When TaReS2Te2 in P3m1 is calculated with rev-vdW-DF2, the formation enthalpy is -0.40 eV/atom. We ran PBEsol on monoclinic Ge2Bi2SeTe4 in Cm ((001) biaxial strain, ε = +3%) and found that its ΔE vs. the undeformed cell is 12.84 meV per atom and its average in-plane stress (σxx + σyy)/2 (tensile > 0) is 2.200 GPa.